DFT results

Compound; Space group; Theory; Result
rhombohedral NiAl₃; R-3m, rhombohedral; DFT-PBEsol; "density of states N(E) averaged over approximately EF ± 0.2 eV 0.312 states/eV per atom; mean Fermi speed 6.722 10⁵ m/s"
trigonal TiWN; P3m1, trigonal; DFT-PBEsol; "density of states N(E) averaged over approximately EF ± 0.2 eV 0.397 states/eV per atom; mean Fermi speed 5.468 10⁵ m/s; arithmetic mean of the Voigt and Reuss shear moduli 142.5 GPa; Young's modulus (Voigt–Reuss–Hill average) 364.1 GPa; C11 486.5 GPa; C12 128.0 GPa"